Task: estimate the PET-OMat-S+D3(BJ) (machine-learned potential) result for Cd substituting for In (site 1 of 2) in γ-InSe (R3m) (1 in 14).
Answer: substitution energy 0.43 eV

Q: What does WC give for In substituting for Zn in ZnN2H4Se (P21) (1 in 4) (remark: doubtful: it includes the strain energy of another functional's geometry)?
A: The substitution energy is 1.45 eV.

Task: estimate the revPBE result for P incorporated on the Se sublattice in MoSSe (P-6m2, no. 187) (under +2% of biaxial strain in the (0001) plane, 1 in 8) (remark: doubtful: it includes the strain energy of another functional's geometry).
Answer: substitution energy 1.24 eV

Task: estimate the PBE result for Sn incorporated on the Bi sublattice in RuBiO3 (R3c, no. 161) (1 in 6).
Answer: substitution energy -0.28 eV

Task: estimate the SevenNet-l3i5 (machine-learned potential) result for Sc incorporated on the Ti sublattice in titanium trialuminide (TiAl3) (C2/m, no. 12) (1 in 6).
Answer: substitution energy 0.22 eV

Q: What does PBE give for Sn substituting for Mo in CrMoN2 (P63/mmc) (1 in 8) (remark: doubtful)?
A: The substitution energy is 4.48 eV.

Q: What does PBE give for P incorporated on the S sublattice (site 4 of 4) in TiHfS4 (Pc, no. 7) (1 in 16)?
A: The substitution energy is 1.83 eV.

Q: What does MS2 give for In incorporated on the Sn sublattice (next to 3 Ge and 1 Si) in Sn2SiGe3 (P3m1, no. 156) (1 in 8) (remark: doubtful: it includes the strain energy of another functional's geometry)?
A: The substitution energy is 0.45 eV.